First-principles data

At the LAK ΔSCF on r2SCAN geometries level, a Hf atom (bonded to 7 O at 1.97 to 2.34 Å; bonded to the added O; 2.8 Å into the monoclinic HfO2(010) from the electrode's outer plane) at interstitial O (3.8 Å into the monoclinic HfO2(010) from the electrode's outer plane) in a stack of monoclinic-phase HfO₂(010) capacitor with Mo(110) electrodes and 5.6 excess O atoms per nm² (remark: atoms' shifts narrowly missed their lab check; one small model of the interface; includes a wider rearrangement of the stack; atoms move off their sites; a final state screened by an electron from the metal, up to 1 eV under the poorly screened one; the oxide's binding energies are probably too high) shows a Hf 4f core-level shift relative to the free HfF₄ molecule (solid BE from E_F, molecular BE from E_vac) of -8.57 eV.
At the LAK ΔSCF on r2SCAN geometries level, a Hf atom (bonded to 6 O at 2.06 to 2.25 Å and 1 H at 2.15 Å; bonded to the added H; 2.7 Å into the monoclinic HfO2(010) from the electrode's outer plane) at interstitial H (1.3 Å outside the electrode's outer plane) in a stack of monoclinic-phase HfO₂(010) capacitor with W(110) electrodes and 5.6 excess O atoms per nm² (remark: atoms' shifts narrowly missed their lab check; one small model of the interface; a final state screened by an electron from the metal, up to 1 eV under the poorly screened one; the oxide's binding energies are probably too high) shows a Hf 4f core-level shift relative to the free HfF₄ molecule (solid BE from E_F, molecular BE from E_vac) of -8.78 eV.